Computed values

NaErSe2 (R-3m) was studied in GW (G0W0@r²SCAN) (remark: 4f levels left out), where its calculated E_g equals 3.49 eV. Within r²SCAN+U, BiCr2SbO8 (Cmmm) is found to have an incompressibility of 206 GPa. Ca2ErUO6 (R3) was studied in r²SCAN+U shifted to the HSE06 gap, where its refractive index perpendicular to the c axis at 589 nm equals 1.97 and its refractive index for 589 nm light polarised parallel to the c-axis equals 1.95. Cm5Nb2O12 (C2/m) was studied in DFT (r2SCAN), where its effective mass of electrons equals 2.20 m_e.